Task: estimate the r2SCAN result for As1 O5 Sb1 (P2₁2₁2₁) (remark: signs depend on the cell's orientation).
Answer: r63 Pockels coefficient -0.57 pm/V, r52 Pockels coefficient 0.17 pm/V and r41 Pockels coefficient 0.00 pm/V

Q: What does r2SCAN and r2SCAN+rVV10 give for Cs1 S4 Si1 Tb1 (P2₁2₁2₁) (remark: signs depend on the cell's orientation)?
A: The r52 Pockels coefficient is 0.69 pm/V, the r63 Pockels coefficient is 0.29 pm/V and the r41 Pockels coefficient is 0.27 pm/V.

Q: What does r2SCAN give for Sn3GeO5 (P21) (remark: signs depend on the cell's orientation)?
A: The r12 Pockels coefficient is 0.76 pm/V and the r32 Pockels coefficient is 0.06 pm/V.

Task: estimate the r2SCAN and r2SCAN+rVV10 result for AsTeS2 (P1) (remark: signs depend on the cell's orientation).
Answer: r43 Pockels coefficient -0.69 pm/V, r11 Pockels coefficient 0.54 pm/V, r53 Pockels coefficient -0.51 pm/V, r32 Pockels coefficient 0.49 pm/V, r63 Pockels coefficient 0.45 pm/V and r41 Pockels coefficient 0.37 pm/V